Simulation summary

DFT-r2SCAN predicts that Pt<sub>2</sub>RhGa in I4/mmm (treated as non-magnetic) has a shear modulus of 34 GPa and a Young's modulus of 96 GPa. r2SCAN+U gives Ba<sub>3</sub>Fe<sub>3</sub>O<sub>6</sub>(BO<sub>3</sub>)<sub>2</sub> in R-3m a volume of 13.2 Å³ per atom. r2SCAN+rVV10 gives CsAlGe3O8 in #2 a bulk modulus of 128 GPa. DFT-r2SCAN gives K<sub>3</sub>Pb<sub>13</sub> in Fm-3 a formation energy of -0.03 eV per atom. r2SCAN+U gives Rb<sub>3</sub>CoF<sub>6</sub> in C2/m a formation energy of -2.73 eV per atom. r2SCAN+U gives KTi2F6 in #129 a volume of 15.2 Å³ per atom. DFT-PBE gives MgAg<sub>3</sub>Ga<sub>2</sub> in P-3m1 a bulk modulus of 68 GPa. DFT-r2SCAN predicts that TlBiP2S6 in P21 has an energy given off on taking up O2 of 5.70 eV per molecule and a mass that the first step takes up as O2 of 2.2 %.